First-principles data

Q: What does PBEsol give for the band of the Si-O stretch of OH bonded to Si (mixed with the bend of OH bonded to Si; the lower in wavenumber of 2 such; one mode per cell) at the reacting site after the step O-MoCl4* + BEt3 → O-MoEtCl3* + BEt2Cl (earlier: MoCl5 binds at O-H and loses Cl as HCl) on Q³ α-cristobalite SiO2(101) surface (4.9 SiOH nm⁻²) (1.6 nm² supercell) (remark: such values missed their lab check in r2SCAN+rVV10; the product may have lower forms)?
A: The harm. freq. is 888 cm⁻¹.

Q: What does r²SCAN give for a Zn atom (bonded to 4 O; 2.91 Å from the defect) at interstitial H (charge +1; as a hydroxyl; nearest metals Zn at 2.2 Å, Zn at 2.4 Å, Zn at 2.4 Å, Zn at 2.7 Å and In at 2.7 Å) in amorphous In-Zn-O with In:Zn = 1:5 (remark: such values missed their lab check; a learned potential made the glass; includes a lasting rearrangement of the glass)?
A: The ⁶⁷Zn quadrupolar coupling constant C_Q is 18.2 MHz and the asymmetry ηQ of the quadrupole coupling tensor is 0.50.

Task: estimate the r²SCAN ΔSCF on r²SCAN+rVV10 geometries result for an F atom (in F6W; bonded to W; one of 4 alike) of reacted WF6 (turned into F6OW (with O from the slab, on Al)) on AlN(10-10) fully covered with Al-OH and N-H groups (one OH per top Al, one H per top N) (adsorbed at a surface density of 1.08 × 10¹⁴ per cm²) (remark: its lab check passed, but had no case like this; the surface is metastable, as it has a lower form; other products may be lower).
Answer: F 1s core ionization energy (relative to the vacuum level of the surface with no adsorbate, calibrated using one experimental peak) 690.43 eV

Task: estimate the HSE06 result for C on O's site next to interstitial H in HfZrO4 [Pc] (on the O site with 2 Hf + 2 Zr neighbours at a mean 2.19 Å, net spin 1 μB at charge -2 and 0 μB at charge -3, in a metastable form at charge -2) (remark: one charge is never the lowest (negative U); the host also self-traps holes; from an extrapolated curve; such barriers missed their lab check, and real ones can be far lower).
Answer: classical hole trapping barrier from configuration-coordinate potential energy curves, defect charge -3 before capture 1.32 eV

Q: What does PBEsol on HSE06 geometries give for Ti on La's site in hexagonal La2O3 [P-3m1] (charge +2, spin 1/2, about Cs symmetry)?
A: The summed spin population Σρ(La) is -0.01 electrons, the summed spin population Σρ(O) is 1.01 electrons and the summed spin population Σρ(Ti) is -0.01 electrons.

Task: estimate the r²SCAN result for Ir diffusion along the [1-100] symmetric tilt boundary with a (11-21) boundary plane in hcp Ru (remark: this method missed its lab check).
Answer: ΔE_sub of Ir relative to the most stable Ir state there 0.00 eV and energy difference between the substitutional Ir–vacancy pair on Ru sites and the most stable state of Ir there 1.86 eV

Task: estimate the LAK on r²SCAN geometries result for an O atom (bonded to 1 In and 2 Ga; 3.79 Å from the defect) at an O vacancy (charge +2; the missing O was bonded to 2 Ga and 1 Zn; nearest metals Ga at 1.9 Å, Zn at 2.6 Å, Ga at 2.6 Å, Ga at 3.3 Å and Zn at 3.4 Å) in amorphous In-Ga-Zn oxide (In:Ga:Zn = 1:3:2) (remark: such values missed their lab check; a learned potential made the glass).
Answer: C_Q(¹⁷O) 4.18 MHz

Task: estimate the HSE06 ΔSCF result for an O atom (bonded to 1 C at 1.44 Å and 1 Si at 1.62 Å with an angle of 122°; 2.6 Å from the defect's centre; 1.0 Å into the amorphous SiO2 from the interface) at a Si dangling bond (backed by three C) (charge 0; spin moment 1 μB; 0.4 Å into the 4H-SiC from the interface) in a stack of SiO2/4H-SiC(1-100) stack (remark: atoms' shifts narrowly missed their lab check; one small model of the interface; the mean of any spin-split line).
Answer: O 1s CLS vs. mean BE inside defect-free a-SiO2 -0.59 eV

Q: What does r²SCAN+rVV10//rev-vdW-DF2 give for Ni(CH2CHCH2)Cp adsorbed on Al/Ni-terminated NiAl(110) precovered with 22.4 Ni per nm² (0.94 nm² surface supercell) (remark: the same calculation in rev-vdW-DF2 missed its lab check on clean surfaces)?
A: The formation energy referenced to the Ni(allyl)Cp molecule in the gas phase is -3.27 eV.

Task: estimate the r²SCAN result for N_O in amorphous Ga-Zn oxide (Ga:Zn = 2:1) (taking the place of an O originally bonded to Ga 1.94 Å, Zn 1.97 Å, Zn 1.98 Å, Ga 2.13 Å, μe at the conduction band minimum, reservoirs ½N2 and ½O2) (remark: a learned potential made the glass; not checked against measurements, and a related check on crystals missed; one site in one model; includes a lasting rearrangement of the glass).
Answer: energy of formation for charge state +1 5.89 eV

Task: estimate the PBEsol ΔSCF on r²SCAN+rVV10 geometries result for a C atom (in C12H10Co2O6; bonded to O, C and 2 Co) of reacted dicobalt hexacarbonyl tert-butylacetylene (rearranged) on ZrO2(-111) (monoclinic, hydroxylated, bridging OH at 4.5 nm⁻²) (adsorbed at a surface density of 0.75 × 10¹⁴ per cm²) (remark: not checked against measurements; other products may be lower).
Answer: core-level C 1s binding-energy shift (relative to C bonded to O and Co in gaseous CCTBA, a mean over 6 such atoms) -1.97 eV

Task: estimate the r²SCAN result for an O atom (bonded to 3 In and 1 Ga; 3.30 Å from the defect) at an O vacancy (charge 0; the missing O was bonded to 2 In and 1 Zn; nearest metals In at 2.0 Å, Zn at 2.3 Å, In at 2.6 Å, Zn at 2.6 Å and In at 3.0 Å) in amorphous 2:1:3 indium-gallium-zinc oxide (remark: such values missed their lab check; a learned potential made the glass; it may ionize in a larger cell).
Answer: C_Q(¹⁷O) -2.91 MHz and asymmetry ηQ of the quadrupole coupling tensor 0.89

Task: estimate the HSE06 result for an O vacancy near the interface of orthorhombic HfO2(100) on amorphous SiO2 (0.4 Å on the HfO2 (orthorhombic) side of interface 2, site bonded to 2 hafnium atoms) (remark: one site in one model; a metastable level; this method missed its lab check).
Answer: defect level (+1/0) above EV of a-SiO2 5.00 eV, (+1/0) charge transition level below the CBM of amorphous SiO2 2.47 eV, thermodynamic transition level (0/-1) with respect to the valence band maximum of orthorhombic HfO2 5.42 eV, depth of the (0/-1) trap level below the conduction band edge of orthorhombic HfO2 0.61 eV, defect level (0/-1) above EV of a-SiO2 5.84 eV and (0/-1) charge transition level below the CBM of amorphous SiO2 1.63 eV

Task: estimate the HSE06 on r²SCAN geometries result for tantalum-doped cubic SrTiO3 (space group Pm-3m), 12.5% Ti-site substitution, 2.1×10²¹ cm⁻³ (periodic charge-neutral doping, pristine r2SCAN lattice constants, SOC not included) (remark: not checked against measurements; forms that distort the whole host were lower).
Answer: Fermi level referenced to the CBM in the charged, jellium-compensated undoped cell with as many conduction electrons 0.262 eV

Task: estimate the RPBE on rescaled PBEsol geometries result for atomic hydrogen adsorbed on the (111) surface of iridium [Fm-3m] (H in a mid-terrace hcp site on unreconstructed vicinal (332), coordinated to 3 terrace Ir, close-packed B-type steps (triangular microfacet), terrace width 12.5 Å, one H per 8.1 Å of step) (remark: not checked against measurements; a single point with large forces left, so relaxing it would change the energy).
Answer: E − E(most stable terrace site) 0.11 eV

Task: estimate the r²SCAN ΔSCF result for the Al-Ca pair (Al_{Ga}–Ca_{Ga}) in monoclinic gallium oxide (charge -1, on the Ga site with 6 O at 1.94 to 2.07 Å, atom: Al with 6 O at 1.82 to 2.00 Å, part of the defect) (remark: such values missed their lab check, which had only other elements).
Answer: Al 2p XPS chemical shift vs. Al on the Ga site (q = 0) -0.56 eV, initial-state term of ΔEB(Al 2p) (reference: Al on the Ga site, defect charge 0) -0.56 eV and Al 2p XPS shift due to final-state effects (referenced to aluminum substituting for gallium in the 0 charge state) 0.00 eV

Task: estimate the r²SCAN with HSE06 band edges + a polaron self-interaction correction result for Zr on Al's site in GaAl3P4 [P-43m] (an ordered alloy) (remark: less sure for a partly filled d or f shell; this method missed its lab check).
Answer: transition level ε(+/0) measured from the VBM 1.54 eV and donor ionization energy (+/0) 0.76 eV

Task: estimate the rev-vdW-DF2 result for Si3H8* → SiH3SiH2* + SiH3* on the Ni/Si-terminated NiSi(010) surface (b < a < c) (remark: not checked against measurements; an adsorbate has partly split; a pose with a barely broken bond is lower).
Answer: ΔE_rxn (species adsorbed separately) -0.98 eV

Task: estimate the rev-vdW-DF2//r²SCAN+rVV10 result for the removal of one surface atom as H2O(g) on initially clean (1-102) facet of α-phase Al2O3 with HF adsorbed to a surface density of 1.6 × 10¹⁴ molecules/cm² (surface unit cell of 1.22 nm²) (remark: not checked against measurements; an upper bound).
Answer: energy cost of removal at the easiest site found, with any ligands abstracted from the surface 2.36 eV

Task: estimate the r²SCAN result for SiC [F-43m] (in uniaxial strain normal to (100), lateral lattice held).
Answer: Si-C bond length (most elongated bond of this type) under a tensile strain of 15% 1.984 Å, Si-C bond length (most elongated bond of this type) under a tensile strain of 18% 2.005 Å, Si-C bond length (most elongated bond of this type) under a tensile strain of 21% 2.026 Å, Si-C bond length (most elongated bond of this type) under a tensile strain of 24% 2.048 Å, Si-C bond length (most elongated bond of this type) under a tensile strain of 27% 2.069 Å and Si-C bond length (most elongated bond of this type) under a tensile strain of 30% 2.091 Å

Q: What does BEEF-vdW on rev-vdW-DF2 geometries give for an ordered monolayer of the phosphonic acid C2H7O3P (R-PO(OH)2 → RPO3H* + ½ H2, R = ethyl) on bare Pt(111) (5 molecules per nm², 1 per cell) (remark: not checked against measurements; includes a rearrangement of the surface)?
A: The per-molecule reaction energy ΔEr (from the uncoated surface and gaseous reactant, ΔEr < 0 favorable) is -0.31 eV.

Q: What does rev-vdW-DF2 give for a 5-atom Al cluster on bare GaN(10-10) (lowest form found, unreacted with the surface) (remark: the same calculation in r2SCAN+rVV10 missed its lab check; the intact adatom is only metastable)?
A: The average adatom–adatom binding energy per atom of the cluster, isolated-adatom reference (positive = attractive) is 0.62 eV.

Task: estimate the CCSD(T)//ωB97X-D3(BJ) result for the gas-phase dissociative electron attachment e⁻ + MoCp(NH2)2 → Mo(NH2)2 + Cp⁻ (remark: not checked against measurements; a ground state's spin is unsure).
Answer: thermochemical threshold Eth(0 K) 1.69 eV

Task: estimate the RPBE//r²SCAN+rVV10 result for (2×1)-reconstructed Ge(100) with one H on every dimer atom after H→Cl exchange of 4.7 per nm² (surface unit cell of 1.28 nm²) (remark: r2SCAN+rVV10 missed its lab check on level shifts).
Answer: ΔE_vac vs. the unmodified surface (referenced to the potential deep in the slab) 1.27 eV